Calculated properties

Pd1 Pt1 S2 Se2, free-standing 2D crystal, +2.25% uniaxial strain along a shortest lattice vector by DFT-PBEsol → a 5.637 Å, b 5.613 Å, ⟨d_NN⟩ 2.286 Å, distance between the outermost atomic planes 1.595 Å, shortest Se–neighbor distance in the first coordination shell 2.390 Å, longest Se–neighbour distance in the first coordination sphere 2.423 Å